YAl3C3 (space group No. 194), on the lattice of ScAl3C3; SCAN (remark: doubtful: the gap is so narrow that the bands may be crossed or inverted); calculated band gap Eg: 0.0 eV
V4InC2Sb (space group No. 187); HSE06 (remark: doubtful: it includes the strain energy of another functional's geometry); formation enthalpy: -0.4 eV atom⁻¹
Mg7In (space group No. 225); PBEsol+D3; average volume per atom: 22 Å³ per atom
Ta3Zr3CN2 (space group No. 156), on the lattice of Ta3Nb3CN2; r²SCAN; mean nearest-neighbour (NN) spacing: 2.174 Å; average Zr-site bond length (3 nearest neighbors): 2.226 Å
V2Ir3Al (space group No. 123); SCAN; electronic DOS in a window of about ±0.4 eV centered on the Fermi energy: 0.720 states/eV per atom
Ba4N2HBr (space group No. 166), -1.5% biaxial strain in the (0001) plane; r²SCAN (remark: without LO-TO splitting); ω_max(Γ): 743 cm^-1
monoclinic AlNbO4 (space group No. 12); r²SCAN; low-frequency dielectric constant: 12 [expt.: static permittivity = 12 (ceramic, microwave frequency)]
SrSnSb2O8 (space group No. 12); QSGW; calculated minimum direct band gap: 5.161 eV
GeIBr (space group No. 31); rVV10 (remark: without LO-TO splitting); ω_max(Γ): 164 cm^-1
SrLa2SnO6 (space group No. 146); MACE-MPA-0 (machine-learned potential); formation enthalpy: -2.9 eV atom⁻¹
Rb2CdZnF6 (space group Fm-3m); vdW-DF-cx (remark: doubtful: it includes the strain energy of another functional's geometry); formation enthalpy: -2.7 eV atom⁻¹
NaBC (space group P63/mmc), +3% biaxial strain in the (0001) plane; PBEsol; lowest q = 0 optical phonon frequency ν_opt (minus sign if imaginary): 151.5 cm^-1
CdI2-type SiS2; HSE06+D3; lowest q = 0 optical phonon frequency ν_opt (minus sign if imaginary): 242.3 cm^-1
SmNi2P2 (space group No. 69), +1% biaxial strain in the (001) plane; HSE03; calculated band gap Eg: 0.0 eV
CsCdTlCl6 (space group No. 149); PBEsol; C33: 15.80 GPa; C44: 5.89 GPa; Poisson's ratio (Hill): 0.342; aggregate compressional wave velocity VP: 2.500 km s⁻¹; isotropic aggregate VS: 1.224 km s⁻¹; Debye characteristic temperature from elastic data: 126.5 K
Mg2La3Zn (space group Cmmm); PBEsol; bulk elastic modulus: 41 GPa
Y2GaGe (space group Amm2); PBEsol; electron-phonon resistivity at 300 K: 35 uOhm cm
MoPtSe4 (space group No. 187); rVV10; lowest q = 0 optical phonon frequency ν_opt (minus sign if imaginary): 19.43 cm^-1
CrPt (space group P4/mmm); LDA (remark: not the ground state; doubtful; without LO-TO splitting); ω_max(Γ): 220 cm^-1
Pd2AgAs (space group No. 225); PBEsol; bulk elastic modulus: 157 GPa
HfTaWMo (space group No. 47); PBEsol; calculated band gap Eg: 0.0 eV
Sc6InN7 (space group No. 148); r2SCAN+rVV10 (remark: doubtful: it includes the strain energy of another functional's geometry); formation enthalpy: -2.0 eV atom⁻¹
WMoSn (space group I4/mmm), at 3 GPa; OFR2; electronic DOS in a window of about ±0.2 eV centered on the Fermi energy: 0.304 states/eV per atom
Ca2FeN2 (space group C2/m); HSE06 (remark: not the ground state); net spin moment: 0.6 μ_B/atom
Ba2Te2Se3S (space group Fmm2); HSE06; electronic DOS in a window of about ±0.4 eV centered on the Fermi energy: 0.110 states/eV per atom; maximum phonon frequency at Γ (simulation cell): 201.9 cm^-1
SiN2 (space group No. 205), -1% uniaxial strain along [111]; r²SCAN; calculated minimum direct band gap: 6.369 eV
ZrPtCoZn (space group No. 119); HSE06; bulk elastic modulus: 153 GPa
VRuFe4 (space group No. 216); MACE-MPA-0 (machine-learned potential) (remark: without LO-TO splitting); ω_max(Γ): 307 cm^-1
HfSnS4 (space group No. 30); MS-B86bl; ΔH_mix relative to SnS2 (Pbcn) and HfS2 (Pbcn): 11.04 meV per atom
TaHf2AlB8 (space group No. 191), on the lattice of TaNb2AlB8; r²SCAN; phonon-induced electrical resistivity parallel to the basal plane at 300 K: 10.62 uOhm cm; e-ph resistivity at 300 K (I ∥ c): 15.62 uOhm cm; electron-phonon interaction constant lambda: 0.322; mean free path of electrons at 300 K: 14.86 nm
MoTiSiC3 (space group P3m1); HISS; average volume per atom: 12 Å³ per atom
HfZr3O8 (space group No. 10); optB86b-vdW; calculated band gap Eg: 3.7 eV